First-principles data

hybrid DFT (HSE06) gives 3-fold coordinated VO with neighboring Nb and Mg in HfO₂ for Δμ(O) = −2 eV a depth of the first electron of 2.43 eV, an optical depth of the first electron of 3.43 eV, a correlation energy U of 0.800 eV and a binding energy of 1.70 eV.